DFT results

Q: What does r2SCAN+rVV10 give for SmDyBr$_{3}$ (C2/m)?
A: The Sm–Br nearest-neighbor distance is 2.88 Å and the Dy–Br nearest-neighbor distance is 2.89 Å.

Task: estimate the r2SCAN meta-GGA result for Cs$_{2}$K$_{2}$RuO$_{4}$ (C2/m).
Answer: Ru–O nearest-neighbor distance 1.89 Å, K–O nearest-neighbor distance 2.61 Å and Cs–O nearest-neighbor distance 2.98 Å